Computed values

HISS predicts that a chromium dopant on a titanium site in rutile titanium dioxide (space group P4₂/mnm) (total magnetic moment 2 μB for q = 0 and 3 μB for q = -1) (remark: depends on the cell's size; such values missed their lab check) has an emission width at 0 K (electron capture at charge 0) of 0.63 eV.
HISS gives the carbon vacancy complexed with interstitial hydrogen in 4H-silicon carbide (hexagonal C site, spin moment 1 μB in charge state +2 and 0 μB in charge state +1, metastable in charge state +1) (remark: one charge is never the lowest (negative U); such values missed their lab check) an emission width at 0 K (electron capture at charge +2) of 0.40 eV.
HISS predicts that interstitial hydrogen complexed with a native oxygen interstitial in c-indium oxide (total magnetic moment 1 μB for q = 0 and 0 μB for q = -1) (remark: one charge is never the lowest (negative U); the host also self-traps holes; such values missed their lab check) has an emission width at 0 K (hole capture at charge -1) of 0.44 eV.
DFT-r2SCAN predicts that a cadmium dopant on a germanium site in rutile germanium dioxide (total magnetic moment 1 μB for q = -1 and 0 μB for q = -2) (remark: such values missed their lab check) has an emission width at 0 K (electron capture at charge -1) of 0.55 eV.
HISS gives Hf on Si's site next to interstitial F in alpha-quartz SiO2 (space group P3221) (net spin 1 μB at charge 0 and 0 μB at charge -1, in a metastable form at charge -1) (remark: such values missed their lab check) an emission width at 0 K (electron capture at charge 0) of 0.77 eV and an emission width at 0 K (hole capture at charge -1) of 0.62 eV.
DFT-HSE06 predicts that N on O's site in α-Al2O3 (space group R-3c) (net spin 1 μB at charge +2 and 0 μB at charge +1) (remark: the spin is unsure; such values missed their lab check) has an emission width at 0 K (electron capture at charge +2) of 0.86 eV.
DD-r²SCAN predicts that a nitrogen dopant on an oxygen site complexed with interstitial hydrogen in InGaZnO₄ (IGZO) (space group P2/m) (with an ordered cation distribution, O site with local environment 2 Ga + 2 Zn, mean neighbour distance 2.03 Å, net spin moment 1 μB when the charge is +1 and 0 μB when it is 0, in a metastable geometry when it is +1) (remark: one charge is never the lowest (negative U); the pair isn't bound at some charges; such values missed their lab check) has an emission width at 0 K (electron capture at charge +1) of 0.49 eV.
DD-r²SCAN predicts that a sulfur dopant on an oxygen site in β-gallium oxide (space group C2/m) (O site with 3 Ga ligands, mean bond length 1.91 Å, net spin moment 1 μB when the charge is +3 and 0 μB when it is +2) (remark: one charge is never the lowest (negative U); such values missed their lab check) has an emission width at 0 K (electron capture at charge +3) of 0.55 eV.